DFT results

PET-OMAD-S (machine-learned potential) run on ZrGe (zirconium monogermanide) (Cmcm), same cell size and shape as ZrSi finished: lowest optical phonon at the zone centre (negative if imaginary) = 114.3 cm⁻¹